rhombohedral Ga3ZnZr2 (R-3m, No. 166), neutral oxygen interstitial (O_i), 24-atom simulation cell | BEEF-vdW | density of states within about 0.4 eV of the Fermi energy: 0.438 states/eV per atom
tetragonal Al2Ir4MoNb (P4/mmm, No. 123) | r2SCAN meta-GGA | lattice constant a: 4.051 angstrom | unit-cell edge length c: 7.010 angstrom | crystal density: 14.61 g/cm^3 | average nearest-neighbor distance ⟨dNN⟩: 2.630 angstrom | mean separation ⟨d⟩ between niobium and its 12 closest neighbors: 2.809 angstrom
hexagonal BiSnCs(11-20) (P6_3mc, No. 186), d_slab = 9.2 Å | DFT (PBEsol) | surface formation energy: 0.35 J/m2
orthorhombic Au3AgTa6 (Amm2, No. 38) | SevenNet-l3i5 (machine-learned potential) | average volume per atom: 18.1 Å³/atom
Co5GaAl4 (P4/mmm), (110) surface, 4.0 Å film | r2SCAN meta-GGA | average nearest-neighbor distance ⟨dNN⟩: 2.462 angstrom | separation of the film's two opposite outermost atomic planes: 2.977 angstrom | smallest interatomic separation: 2.451 angstrom
monoclinic Ni3FeP2(001) (C2/c, No. 15), d_slab = 10.3 Å | DFT (PBEsol) | work function Φ: 4.80 eV
cubic V4Mn3CaO12 (Im-3, No. 204), iron substitutional on vanadium (Fe_V), 1-in-8 replacement | r2SCAN meta-GGA | energy of substitution: 3.08 eV
ZrTiSn (P4/nmm), (001) surface, 7.7 Å film | HSE06 hybrid DFT | calculated bandgap energy: 0.00 eV
tetragonal AuMgSr2(110) (P4/mmm, No. 123), d_slab = 10.8 Å | r2SCAN+SOC (remark: doubtful: it includes the strain energy of another functional's geometry) | surface formation energy: 0.52 J/m2
InGaAl5P7 (R3m) | r2SCAN meta-GGA | lattice constant a: 3.912 angstrom | unit-cell edge length c: 67.20 angstrom
AuTa, (101)-oriented film, ~8 Å thick ({221} of the parent cubic lattice), outermost Au replaced by Hg | r2SCAN meta-GGA | calculated bandgap energy: 0.00 eV
monoclinic Tl3Rb2KI6 (C2/m, No. 12) | PET-OMAD-S (machine-learned potential) | G_Hill: 5.99 GPa | VRH-averaged elastic modulus E: 15.89 GPa | maximum phonon frequency at Γ (simulation cell): 98.81 cm⁻¹ | alloy formation enthalpy from the R-3m parent compounds RbTlI2 and KTlI2: 0.594 meV per atom | Poisson's ratio (Voigt–Reuss–Hill average): 0.327 | polycrystalline longitudinal sound velocity: 2.149 km s⁻¹
Nb2Co7, (001) film, about 12 Å thick, with Cu for the outermost Co | HSE12s | calculated bandgap energy: 0.00 eV
Ba2HgAsSb (P21/m), (010) surface, 9.4 Å film | HLE16 | calculated minimum direct band gap: 1.360 eV
BiSbSeTe2, freestanding sheet | r2SCAN+D3(BJ) | ionization potential (IP): 5.23 eV
monoclinic WSb2S(110) (C2/m, No. 12), d_slab = 12.5 Å | DFT (PBEsol) | surface formation energy: 1.02 J/m2
cubic NbTaK2O6 (Fm-3m, No. 225) | vdW-DF-cx | bulk modulus K: 192 GPa
Y2Se3S (P1) | DFT (PBEsol) | G_Hill: 23.31 GPa | VRH-averaged elastic modulus E: 62.70 GPa | alloy formation enthalpy from the C2/m parent compounds YS2 and YSe2: 18.49 meV per atom | Poisson's ratio (Voigt–Reuss–Hill average): 0.345 | polycrystalline longitudinal sound velocity: 4.438 km s⁻¹ | polycrystalline transverse sound velocity: 2.159 km s⁻¹
trigonal VMoSe2Te2 (P3m1, No. 156), antimony substitutional on molybdenum (Sb_Mo), 1-in-4 replacement | rVV10 | energy of substitution: 3.33 eV
hexagonal GaZn2Rh(0001) (P6_3/mmc, No. 194), d_slab = 11.9 Å | HSE06 hybrid DFT (remark: doubtful: it includes the strain energy of another functional's geometry) | surface formation energy: 1.15 J/m2
tetragonal Pd2Co(001) (I4/mmm, No. 139), d_slab = 16.6 Å | r2SCAN+rVV10 | total magnetic moment per atom: 0.92 μ_B/atom
BaTiF5 (C2/c) | r2SCAN+D3(BJ) | largest atomic spin magnetic moment: 0.758 μB
hexagonal Al3AsSb2(10-10) (P6_3mc, No. 186), d_slab = 7.3 Å | HSEsol | conduction band minimum below the vacuum level: 3.84 eV
CsRbLa2O4 (P-6m2), (11-20) surface, 9.3 Å film | DFT (PBEsol) | surface formation energy: 0.67 J/m2
monoclinic Ni8Ir2Fe (C2/m, No. 12) | BLYP | total magnetic moment per atom: 0.74 μ_B/atom
CaYS2 (P63/mmc) | DFT (PBEsol) | density of states within about 0.4 eV of the Fermi energy: 0.334 states/eV per atom
TiAgAl2 (I-4m2), (100) surface, 7.8 Å film | r2SCAN meta-GGA | work function Φ: 4.19 eV
Rh3Sn4, (100) film, about 12 Å thick, with Ni for the outermost Rh | WC | density of states within about 0.2 eV of the Fermi energy: 0.578 states/eV per atom
monoclinic Sc6GeS5(010) (C2/m, No. 12), d_slab = 11.0 Å | DFT (PBEsol) | surface formation energy: 1.17 J/m2
tetragonal Zr3HfCN3 (P4mm, No. 99), neutral vacancy on the carbon sublattice (V_C), vs. pure elements, 32 atoms/cell | r2SCAN meta-GGA | formation energy: 1.85 eV
Mn3N2 (manganese(II) nitride), (101)-oriented film, approx. thickness 11 Å, Cd instead of the outermost Mn | vdW-DF-C09 | work function Φ: 3.73 eV
Au2AgZn (P4/mmm), (110) surface, 6.3 Å film | HSE12s | work function Φ: 4.39 eV